DFT results

| Compound | Space group | System | Method | Remark | CBM depth below vacuum [eV] |
|---|---|---|---|---|---|
| spinel MgSe4Tm2 | - | (111) slab, terminated by half a layer of Tm over Mg, from the bulk band edges | HSE | 4f levels left out | 3.26 |
| Ir3LaSi7 | R-3c, no. 167 | (10-11) slab, terminated by Si over IrSi, from the bulk band edges | r²SCAN | - | 4.04 |
| cubic O8Ti3Zn2 | - | (210) slab, terminated by O over Zn and TiO3, from the bulk band edges | HSE | - | 4.01 |
| AlNbO8Sr4 | P21/c, no. 14 | (102) slab, terminated by O over Nb, from the bulk band edges | HSE | - | 1.60 |